## clean CoSi2(111) with the surface stacking sequence Si/Co/Si, surface Si atom (bonded to 2 Co and Si, and to 2 O of the adsorbate; 1.3 Å below the adsorbate-free surface's top heavy atom) beside reacted O3 (split into 2 × O (on Si) and O (on Co and Si)), 0.91 nm⁻² coverage
r²SCAN+rVV10 results
remark: other products may be lower
shortest Si–Co bond length: 2.20 Å
Si-Co bond length (max): 2.37 Å
d(Si–Si): 2.60 Å
minimum substrate–adsorbate bond length d(Si–O): 1.76 Å
largest Si(surface)–O(adsorbate) bond distance: 1.77 Å